DFT results

Within DFT-r2SCAN, a Zn atom (with a share of the trapped electrons; neighbours O at 2.04, 2.05 and 2.11 Å; nearest metal Zn at 2.58 Å; 1.67 Å from the defect) at an O vacancy (charge 0; the missing O was bonded to 3 Zn; nearest metals Zn at 1.6 Å, Zn at 1.7 Å, Zn at 2.1 Å, Zn at 3.0 Å and Zn at 3.0 Å) in amorphous indium gallium zinc oxide with an atomic ratio of In:Ga:Zn = 1:1:4 (remark: such values missed their lab check; a learned potential made the glass) is found to have a ⁶⁷Zn NQCC (C_Q) of -9.7 MHz and an EFG tensor asymmetry of 0.34. A Zn atom (bonded to 4 O; 2.94 Å from the defect) at an O vacancy with one H 2.9 Å away (charge -1; as H on metal; the missing O was bonded to 1 Ga and 3 Zn; the metals nearest to the vacant site are Zn at 1.7 Å, Ga at 1.7 Å, Zn at 1.7 Å, Zn at 2.6 Å and Zn at 2.9 Å) in amorphous indium gallium zinc oxide with an atomic ratio of In:Ga:Zn = 1:3:6 was studied in LAK on r²SCAN geometries (remark: such values missed their lab check; a learned potential made the glass; metals trap two of the electrons, and in HSE06 such forms are almost never as stable as charge +1), where its ⁶⁷Zn NQCC (C_Q) equals 26.2 MHz. Within LAK on r²SCAN geometries, a Zn atom (bonded to 4 O; 3.51 Å from the defect) at an O vacancy holding one H (charge +1; as H on metal; the missing O was bonded to 1 Ga and 3 Zn; nearest metals Ga at 1.8 Å, Zn at 2.1 Å, Zn at 2.6 Å, Zn at 2.8 Å and Ga at 3.2 Å) in amorphous Ga-Zn mixed oxide with a molar Ga-to-Zn ratio of 1:5 (remark: such values missed their lab check; a learned potential made the glass) is found to have a ⁶⁷Zn NQCC (C_Q) of 23.8 MHz. A Zn atom (bonded to 4 O and 1 H; to 5 O without the defect; 1.96 Å from the defect) at interstitial H (charge -1; as H on metal; nearest metals In at 1.9 Å, Ga at 1.9 Å, Zn at 2.0 Å, Ga at 3.1 Å and Ga at 3.3 Å) in amorphous indium gallium zinc oxide with an atomic ratio of In:Ga:Zn = 1:3:2 was studied in DFT-r2SCAN (remark: such values missed their lab check; a learned potential made the glass; usually not the lowest form at this charge), where its ⁶⁷Zn NQCC (C_Q) equals 18.6 MHz and its EFG tensor asymmetry equals 0.72.